[DFT-PBE] GeSb₂SeTe₃ [R3m], nanosheet, layer count 2 (remark: doubtful: the k-points may have missed a band edge, or a crossing of bands): VBM depth below vacuum = 4.32 eV
[DFT-PBE] PdNiGeSi [P21/m], (010) surface, 6.9 Å film: surface energy per unit area = 1.32 J m⁻²
[DFT-r2SCAN] Sc₂AlN₃ [C2/m]: computed maximum bandgap in the neighbourhood of the Fermi energy = 0.810 eV, computed gap between the highest occupied and lowest unoccupied levels = 0.810 eV
[HSE06@PBE] Zn2SSe [R3m], (11-20) surface, 5.9 Å film: VBM depth below vacuum = 6.60 eV
[HSE06@PBE] In₂AlSb₃ [P3m1], neutral indium antisite on the aluminum site, supercell of 24 atoms: computed maximum bandgap in the neighbourhood of the Fermi energy = 1.028 eV, computed gap between the highest occupied and lowest unoccupied levels = 1.028 eV
[DFT-PBE] MoGeC₂ [P3m1], (112̄0) slab, 6.4 Å thick (remark: doubtful: it includes the strain energy of another functional's geometry): surface energy per unit area = 1.77 J m⁻²
[DFT-PBE] TaNbN2 [P-6m2], (11-20) surface, 5.9 Å film (remark: doubtful: it includes the strain energy of another functional's geometry): surface energy per unit area = 2.55 J m⁻²
[DFT-PBEsol] In₃P₂As [P3m1], neutral missing indium atom (next to 4 P), supercell of 24 atoms: mean radial shift ⟨Δr⟩ of the defect's first neighbours (negative if inward) = -0.225 Å, maximum host-atom displacement Δr_max = 0.309 Å
[DFT-r2SCAN] TaW [Cmmm], (100) slab, 11.2 Å thick: surface energy per unit area = 3.72 J m⁻²
[PET-OMat-S (machine-learned potential)] Sr₂ZrTiO₆ [I4/m], substitutional antimony on the zirconium site, 1 out of 4: substitution energy = 6.38 eV
[DFT-r2SCAN] AgAu₇ [Fm3̄m], neutral missing gold atom (next to 12 Au), supercell of 32 atoms (remark: doubtful): electronic density of states near the Fermi level (within about 0.4 eV) = 0.263 states/eV per atom
[DFT-PBEsol] beta-Li₃VO₄, neutral missing vanadium atom, supercell of 32 atoms: mean radial shift ⟨Δr⟩ of the defect's first neighbours (negative if inward) = -0.431 Å, maximum host-atom displacement Δr_max = 1.598 Å
[PBE+D3] BaSnF₆ [R3̄], substitutional bismuth on the tin site, 1 out of 4: computed maximum bandgap in the neighbourhood of the Fermi energy = 3.144 eV, computed gap between the highest occupied and lowest unoccupied levels = 0.047 eV
[DFT-r2SCAN] Li₂NbBiO₆ [R3̄]: Debye temperature derived from elastic moduli = 549.0 K
[DFT-PBEsol] InBAsP [Pmn2₁], (100) slab, 3.7 Å thick: surface energy per unit area = 0.59 J m⁻²
[DFT-PBEsol] Mn2P [P-62m], (10-10) surface, 5.2 Å film: surface energy per unit area = 2.36 J m⁻²